With DFT-r2SCAN, we obtain for MgTlO6I (space group P312) (at 12 GPa) (remark: without LO-TO splitting) a highest zone-center phonon of 768 cm-1.
With DFT-r2SCAN, we obtain for CaZn5Te6 (space group P-31m, no. 162) a density of 6.213 g/cm³, a mean distance to the nearest neighbour of 2.891 Å, a lattice constant a of 7.155 Å, a lattice constant c of 6.828 Å, a mean distance from Ca to its 6 nearest neighbours of 3.062 Å and a mean distance from Zn to its 6 nearest neighbours of 2.909 Å.